First-principles data

| compound | space group | case | method | remark | result |
|---|---|---|---|---|---|
| the reaction Mo((CH3)3CN)2(N(CH3)2)2* → Mo((CH3)3CN)(N(CH3)2)2* + (CH3)3CN* on Mo(321) precovered with 7.8 H per nm² | - | 1.67 nm² cell | RPBE//rev-vdW-DF2 | the reactant is unbound in this method, so this means little | energy barrier for the surface reaction from the adsorbed initial state 0.04 eV |
| Si3≡Si• center with its central Si replaced by P near the interface between HfSiO4 and Si(001) | - | in the silicon layer, 0.6 Å away from interface 2 with HfSiO4, bottom (001) face | DFT-HSE06 | one site in one model; not checked against measurements | passivation reaction energy (negative if exothermic) exchanging atoms with black P and Si (Fermi level at mid-gap of Si) -1.43 eV |
| amorphous Ga-Zn oxide (Ga:Zn = 2:1) | - | O atom (bonded to 3 Ga; 2.94 Å from the defect) at an O vacancy with one H 4.1 Å away (charge -1; as H on metal; the missing O was bonded to 2 Ga and 1 Zn; the metals nearest to the vacant site are Zn at 1.3 Å, Ga at 1.4 Å, Ga at 2.5 Å, Ga at 3.3 Å and Ga at 3.7 Å) | LAK on r2SCAN geometries | such values missed their lab check; a learned potential made the glass; metals trap two of the electrons; includes a lasting rearrangement of the glass | nuclear quadrupole coupling constant C_Q of ¹⁷O 5.08 MHz |
| wurtzite GaN | P63mc | Sr_Ga, charge +1, spin 1, about Cs symmetry, nucleus: Ga with 4 N at 1.93 to 1.95 Å, 4.64 Å from the atom with the most spin, mean of 2 alike | PBEsol on HSE06 geometries | - | nuclear quadrupole coupling constant (NQCC) of gallium-69 -4.58 MHz; Voronoi spin population of the atom 0.004 electrons |
| cubic BAs | F-43m | Mo on B's site, charge -1 | PBEsol (partly with r2SCAN force constants) + T-matrix | not checked against measurements; from a small supercell, whose images affect the defect strongly | ν_res, lowest resonant scattering frequency of phonons, sharp or broad, from phase shifts 2.8 THz |
| (010)-oriented β-Ga2O3 with a hydroxylated surface (terminal OH: 5.8 × 10¹⁴ cm⁻², bridging OH: 5.8 × 10¹⁴ cm⁻²) | - | N atom (in C4H13N2OSn; bonded to 2 C and Sn, and to Ga of the surface) of the adsorbed product of the step O-Sn(NMe2)3* + H2O → O-Sn(NMe2)2(OH)* + HNMe2 (earlier: Sn(NMe2)4 binds at O-H and loses NMe2 as HNMe2), coverage = 0.73/nm2 | HSE06 ΔSCF on r2SCAN+rVV10 geometries | its lab check passed, but had no case like this; the product may have lower forms | binding energy Eb of the nitrogen 1s level with respect to the vacuum level of the surface without adsorbates (calibrated to one measured line) 403.92 eV |
| beta-N4Si3 | P63/m | Hg_Si, charge +1, spin 3/2, about C1 symmetry, nucleus: Hg with 4 N at 2.04 to 2.15 Å, part of the defect, 2.13 Å from the atom with the most spin | DFT-HSE06 | the ground state is unsure; the isotropic part lacks core polarization | principal ¹⁹⁹Hg hyperfine coupling smallest in magnitude -444 MHz; ¹⁹⁹Hg hyperfine tensor eigenvalue of intermediate absolute value -485 MHz; Hg-199 hyperfine principal value with the largest modulus -513 MHz |
| SiO2(101) (α-cristobalite, 4.9 Cl/nm²) | - | etch step (*O)2SiCl2 + HCl(g) + H2O(g) → (*O)SiCl3 + *OH + H2O(g) (HCl breaking the Si-O back bond, with H2O as the proton's relay; once the site has reacted with 1 HCl), simulation box with 1.63 nm² in-plane area | RPBE//r2SCAN+rVV10 | not checked against measurements; a better way to the gas may need less | desorption energy of the gas-phase product 0.07 eV |
| wurtzite AlN | - | (N_i–H_i) defect complex, charge state +1, C1 symmetry | HSE06 at r2SCAN's lattice | - | H-N bond distance at the defect site 1.030 Å; H...N separation between the hydrogen of the defect and the closest acceptor it points towards 2.045 Å |
| [Zn(CH2N5)(OH)(H2O)3] (solvent: water) | - | trigonal bipyramidal, singlet, ligand bound by 1 ring N; ligand, in any protonation state: 5-aminotetrazolate | B3LYP-D4/C-PCM with 12 explicit outer waters | - | average distance between Zn and the coordinating ring N of the ligand 2.056 Å; Zn–O(H) bond length (avg.) 1.954 Å; mean bond length ⟨Zn–Ow⟩ 2.173 Å; number of hydrogen bonds donated to outer-sphere water molecules 7; number of solute–outer water hydrogen bonds with the solute as acceptor 6 |
| adsorbed Co monomer on two Co monolayers grown pseudomorphically on Rh(111) | - | - | r2SCAN+rVV10 | this method missed its lab check on metal adatoms; it's partly embedded in the top layer; the added element's arrangement is assumed | energy change on adsorbing an isolated atom on the surface (negative if bound) -4.108 eV |
| HfO2 | - | PKA on the O sublattice, 192-atom baddeleyite supercell (monoclinic, a < b < c, β = 99°) at 0 K, recoiling atom bonded to 3 Hf, launched along [0.28 -0.91 -1] 45° away from a bonded-neighbour direction, passing the O atom 2.5 Å ahead at 0.3 Å, one trajectory, recoil energy 39.1 eV | r2SCAN molecular dynamics | - | residual Hf vacancy count 0.00; residual O vacancy count 1; residual misplaced atom count (interstitial, shifted or anti-site) 2; number of atoms that replaced another atom of the same element 1; final PKA displacement 0.2 Å |
| V_P near the interface of Al2O3 with the In-terminated (001) face of InP | - | 1.9 Å into the InP from interface 2, the lower cation-terminated (001) face of InP against Al2O3, at a site bonded to 4 In | HISS | one site in one model; includes a wider rearrangement of the stack; the same calculation in HSE06 missed its lab check | effective correlation energy U for defect charge q = -1 0.07 eV |
| amorphous La2O3 | - | reaction La-O + CH3OH → La-OCH3 + H-O of one molecule with one La-O bond, at one 2.36 Å bond picked for a low transition state, with the attacked La bonded to 6 O, and the leaving O to 4 La at angles of 98°, 102° and 103° to the bond, in the product | r2SCAN+rVV10 | a learned potential made the glass; other bonds change too; the molecule falls apart with no barrier; the attacked bond doesn't fully break | distance of the departing oxygen atom from the attacked lanthanum atom 2.60 Å; La···O separation of the attacked centre and the guest molecule's O 2.79 Å; distance of the transferred hydrogen atom from the molecule's oxygen atom 2.88 Å; distance of the transferred hydrogen atom from the leaving oxygen atom 0.97 Å |
| gaseous NiH(CH3)(PF3)3 | - | - | ωB97X-D3(BJ) | a species has a lower, rearranged form | net dipole moment 0.16 D |
| 4H-SiC | P63mc | Cl on C's site, 4H polytype, charge +3, C3v symmetry, atom: the defect's Cl, with 4 Si as neighbours | DFT-r2SCAN | - | largest eigenvalue of the on-site force-constant matrix (all other atoms held fixed) 11.4 eV/Å²; second-largest eigenvalue of the single-atom Hessian (all other atoms frozen) 11.3 eV/Å²; on-site IFC (softest axis, other atoms fixed) 11.2 eV/Å² |
| diamond cubic Si | Fd-3m | Sb on Si's site next to Te on Si's site, net spin 0 μB at charge +3 and 1 μB at charge +2 | DFT-r2SCAN | the pair isn't bound at some charges; one charge would lose its carrier to a band; this method missed its lab check | (3+/2+) level relative to the valence band maximum -0.18 eV; (3+/2+) level's depth below the conduction band minimum 0.96 eV |
| clean amorphous Al2O3 surface | - | recoil ejection of O from the surface, O bonded to 3 Al atoms of the slab and 0.71 Å lower than the highest atom, initial velocity along the outward normal, 1.11 nm² supercell, T = 0 K | r2SCAN molecular dynamics | not checked against measurements; a learned potential made the glass | estimated outward kinetic energy of the ejected O atom after a recoil of 12.44 eV 1.06 eV; estimated outward kinetic energy of the ejected O atom after a recoil of 13.19 eV 2.17 eV |
| a-InGaZnO4 (cooling rate 3 K/ps) | - | In atom (neighbours O at 2.04, 2.14, 2.28, 2.41 and 2.58 Å; H at 1.78 Å; nearest metal In at 3.14 Å; 1.78 Å from the defect) at an O vacancy with one H 3.6 Å away (charge -1; as H on metal; the missing O was bonded to 2 In and 1 Zn; the metals nearest to the vacant site are Zn at 1.4 Å, Ga at 1.5 Å, In at 2.4 Å, Zn at 2.9 Å and Zn at 3.5 Å) | LAK on r2SCAN geometries | such values missed their lab check, which had only other elements; a learned potential made the glass; metals trap two of the electrons, and in HSE06 such forms are almost never as stable as charge +1 | quadrupole coupling constant C_Q of ¹¹⁵In -325 MHz; asymmetry parameter η of the electric field gradient tensor 0.81 |
| transition state for conversion of WF6 and CH3SH into W(CH3S)F5 and HF by homogeneous vapor-phase protonolysis | - | on the S = 0 spin surface | ωB97X-D3(BJ) | - | bond-breaking W···F distance 2.18 Å; bond order (Mayer) of the W–F bond undergoing cleavage 0.47; bond-breaking H···S distance 1.63 Å; bond order (Mayer) of the H–S bond undergoing cleavage 0.49; interatomic distance R(W-S) of the incipient bond 2.52 Å; forming-bond W-S Mayer BO 0.83 |
| the reaction AlI* → Al* + I* on Al/Co-terminated CoAl(110) precovered with 6.6 O per nm² | - | 0.91 nm² cell | harmonic transition-state theory on RPBE//rev-vdW-DF2 | - | log₁₀ of the forward rate constant kf (s⁻¹) at 200 °C 2.0; log₁₀ of the forward rate constant kf (s⁻¹) at 300 °C 3.8; log₁₀ of the forward rate constant kf (s⁻¹) at 400 °C 5.1; log10 of the reverse rate constant in s⁻¹ at 300 °C, per site at unit coverages 9.4 |
| an extra Ni atom in amorphous La2O3 | - | charge 0, mean over cells' lowest sites | DFT-r2SCAN | a learned potential made the glass; charge or spin leaves the guest in some cells | Ni Bader charge 0.06 e; total magnetic moment 0.7 μ_B |
| amorphous InGaO_x (In/Ga = 1/5) | - | O atom (bonded to 1 In and 2 Ga; 3.67 Å from the defect) at interstitial H (charge -1; as a hydroxyl; nearest metals Ga at 2.5 Å, Ga at 2.5 Å, Ga at 2.6 Å, Ga at 2.6 Å and Ga at 3.0 Å) | DFT-r2SCAN | not checked against measurements; a learned potential made the glass; metals trap two of the electrons, and in HSE06 such forms are almost never as stable as charge +1; without the cell's charged background, about 0.2 eV higher per unit of positive charge; with the core hole its sign may differ | ΔEB(O 1s, initial state) with respect to the pristine-film O average -0.77 eV; initial-state ΔBE(O 1s) vs. the same atom without the defect 0.08 eV |
| pristine TiN(100) | - | one impact of a neutral 5 eV O atom, incident along the normal, aimed at a point 0.1 Å from the highest Ti atom, on a line that passes 0.10 Å from Ti 0.2 Å below the top and 0.10 Å from N 2.2 Å below the top, slab at 0 K, at the moment of the greatest force on the projectile | RPBE on r2SCAN geometries | not checked against measurements; one trajectory, not a mean | potential energy relative to the slab at rest and the projectile at infinity 5.17 eV |